Computed values

Task: estimate the TASK result for indium gallium nitride (In2GaN3) (space group P-3m1).
Answer: computed smallest direct gap 1.516 eV